Formula  Space group  System  Method  Remark  Result
sapphire (alumina)  -  nearest-neighbor Ca_{Al}–Hf_{Al} pair, charge state -2  r²SCAN  such values missed their lab check  initial-state chemical shift of the oxygen 1s binding energy for one atom 3.1 Å from the centre of the defect, referenced to the perfect lattice -1.06 eV; initial-state O 1s core-level binding-energy shift relative to the perfect crystal (single atom 3.3 Å from the defect center, lower value of the 2 inequivalent sites at that distance) -1.41 eV; O 1s BE shift vs. defect-free bulk in the initial-state approximation (single atom 3.3 Å from the defect centre, higher-valued of 2 environments at this distance) -1.30 eV; initial-state chemical shift of the oxygen 1s binding energy for one atom 3.5 Å from the centre of the defect, referenced to the perfect lattice -1.49 eV; initial-state chemical shift of the oxygen 1s binding energy for one atom 3.9 Å from the centre of the defect, referenced to the perfect lattice -1.28 eV
amorphous InGaZnO_x (In/Ga/Zn molar ratio 2/3/1)  -  O atom (neighbours Ga at 1.83 Å (which has 4 O), Ga at 1.92 Å (4 O), In at 2.36 Å (6 O), Zn at 2.42 Å (5 O)), non-defective cell, melt-quench realization 7  LAK ΔSCF on r2SCAN geometries  not checked against measurements; a learned potential made the glass  XPS chemical shift ΔE_b of the O 1s level relative to its mean in the defect-free film 0.42 eV
dissociation of adsorbed Si₃H₈ into adsorbed SiH₃SiHSiH₃ and H on I-covered, Si-terminated tetragonal MoSi₂(112) (5.6 I nm⁻²)  -  simulation cell of 1.24 nm² in the surface plane  harmonic transition-state theory on rev-vdW-DF2  this method missed its lab check on clean surfaces' barriers; the surface itself rearranges; the layer rearranges into a higher form than its reference, and a lower one may exist; the barrier may be far too high, as the path may not begin at the reactant's lowest pose; the search may have missed a lower arrangement of the layer  log10 of the backward rate constant in site⁻¹ s⁻¹ at 300 °C and unit coverages 2.9
polar orthorhombic (Pca21) Hf0.5Zr0.5O2 with Lu on 6.25% of the cation sites and compensating vacancies on 1.56% of the O sites  -  (111) film at -2% biaxial strain, one quasi-random Hf15Zr15Lu2O63 cell, lowest unconstrained path found for polarization reversal in 32 formula units  r2SCAN+rVV10  -  transition-state cell volume normalized per cation site 33.19 Å^3; theoretical electronic band gap (at the transition state) 3.83 eV
HfO2  Pca21  Sr on Hf's site next to Ta on Hf's site, charge 0, spin 1/2, about C1 symmetry, nucleus: Ta with 7 O at 1.85 to 2.27 Å, part of the defect, 3.71 Å from the atom with the most spin  PBEsol on HSE06 geometries  this charge is never the stable one; the electron may be partly the host's own  spin-up minus spin-down electron count in the atom's Voronoi cell 0.000 electrons
SiH₃* on Co/Si-terminated CoSi(100) precovered with 6.8 CH₃/nm²  -  simulation cell of 1.17 nm² in the surface plane  r2SCAN+rVV10//rev-vdW-DF2  the same calculation in rev-vdW-DF2 missed its lab check on clean surfaces; the slab's lower magnetic state isn't used  ΔE_f [SiH₄(g)/H₂(g) reference] -0.74 eV; ΔE_ads relative to the clean surface (positive = weaker adsorption) 0.71 eV
monoclinic gallium oxide  -  nearest-neighbor C_{O}–Vac_{O} pair, at O sites with 4 Ga neighbors (average 2.01 Å) and 3 Ga neighbors (average 1.87 Å), spin moment 1 μB in the -1 charge state and 0 μB in the -2 charge state, with the -1 charge state in a metastable structure  DD-r2SCAN  one charge is never the lowest (negative U); such values missed their lab check  vertical photoluminescence energy for electron capture at charge -1 0.28 eV; vertical photoionisation energy for electron release from charge state -2 2.79 eV
reaction in water of the OH⁻ anion with the silicon nitride model compound SiF₃-N(SiH₃)₂ to break the Si–N bond  -  associative attack at 1 molar etchant, with 6 more water molecules included explicitly  PBE0-D3(BJ)/SMD//B3LYP-D4  this method missed its lab check; no saddle was found, so a constrained structure stands in for it  Gibbs free energy of the first transition state (Si-O bond formation and 2 H transfers) relative to the separated reactants at 25 °C 33.0 kJ/mol
iodine-passivated Si(100)-2×1 surface with one iodine atom on each dimer atom  -  etch step (*Si)2(*SiI)SiI + H2O(g) + H2O(g) → (*Si)2(*SiI)Si(OH) + HI(g) + H2O(g) (H2O replacing I, with a second H2O as the proton's relay), periodic slab with a lateral area of 1.18 nm²  rev-vdW-DF2//r2SCAN+rVV10  not checked against measurements; includes the strain of a crowded layer  co-adsorption energy of the two reactant molecules (negative if bound) -0.57 eV; reaction energy from separated reactants to separated products 0.03 eV
zircon (ZrSiO₄)  -  Bi_{Si}  HSE  -  nearest-neighbor Bi-O distance (charge state +1) 1.91 angstrom; displacement of Bi from the lattice site in charge state +1 0.07 angstrom; nearest-neighbor Bi-O distance (charge state 0) 2.00 angstrom; displacement of Bi from the lattice site in charge state 0 0.47 angstrom; nearest-neighbor Bi-O distance (charge state -1) 2.08 angstrom; displacement of Bi from the lattice site in charge state -1 0.60 angstrom
antimony telluride (Sb₂Te₃)  -  recoiling Sb atom, tetradymite structure, bonded to 6 Te, 140-atom cell at 0 K, at r2SCAN+rVV10's lattice  r2SCAN molecular dynamics  not checked against measurements  average threshold displacement energy for any permanent damage, averaged over 6 random recoil directions 15.1 eV; E_d,min for any persistent damage (lowest of 12 recoil directions) 4.19 eV; average E_d for Frenkel-pair formation, not necessarily of the PKA, over 6 random directions 16.1 eV
clean Pt(111)  -  ordered monolayer of the sulfonic acid C8H18O3S (R-SO3H → RSO3* + ½ H2, R = octyl), coverage 4.28 molecules nm⁻², 2 per surface cell  optB88-vdW on rev-vdW-DF2 geometries  not checked against measurements; includes a rearrangement of the surface  monolayer formation energy per molecule from the uncoated substrate and the vapor (negative values favorable) -1.50 eV
exchange reaction MoO(CH₃)Cl₃(g) + Al(CH₃)₃(g) → MoO(CH₃)₂Cl₂(g) + Al(CH₃)₂Cl(g)  -  -  ωB97M-V//ωB97X-D3(BJ)  not checked against measurements  ΔH‡(298 K) relative to separated reactants on the singlet surface -29.7 kJ/mol
cubic dysprosium oxide  -  N_{O}  r2SCAN with HSE06 band edges  an unsure finite-size correction; the host's gap may be too narrow; this method missed its lab check; 4f levels left out  charge-state transition level (+4/+2) referenced to the VBM 1.15 eV; charge-state transition level (+4/+2) under the CBM 4.30 eV
α-AlF3(01-12) at its fivefold site  -  ligand transfer F* + Ga(CH3)3 → CH3* + GaF(CH3)2, which hands CH3 to a top Al atom (originally bonded to 5 F), 1.92 nm² cell  r2SCAN+rVV10  -  d(C–Al) of the new bond in the product 1.94 angstrom
niobium phosphide (NbP)  #109  free-standing 0.66 nm thick (112) film, 6-atomic-layer slab with inequivalent surfaces, ordered H overlayer adsorbed on the Nb-terminated top at a coverage of 3.4 atoms nm⁻², current in the [11̄0] direction at 300 K  r²SCAN  not checked against measurements; very sensitive to the Fermi level  ballistic conductance per unit width G/W 2.31 G₀/nm; ballistic Landauer conductance per cross-sectional area G/A 0.273 ×10¹⁵ S/m²; Sharvin conductance per unit area relative to the bulk value 4.13; conductivity normalised by its bulk value at the same constant τ 1.71